First-principles data

According to HSE06, a Ni$_{2}$Ca$_{2}$Ge(010) slab (C2/c, No. 15) (11.0 Å thick film) (remark: doubtful: it includes the strain energy of another functional's geometry) has a surface formation energy of 1.03 J m-2.

According to HISS, a ZnNi$_{2}$Mn(110) slab (Fm$\bar{3}$m, No. 225) (6.0 Å thick film) (remark: doubtful: it includes the strain energy of another functional's geometry) has a surface formation energy of 1.60 J m-2.